Calculated properties

the gas-phase ion-pair formation e⁻ + SnCl3(NiPr2) → SnCl2(NiPr2)⁺ (as loosely held pieces) + Cl⁻ + e⁻ by ωB97M-V//ωB97X-D3(BJ) (remark: not checked against measurements) => E_th (thermochemical, 0 K) 5.38 eV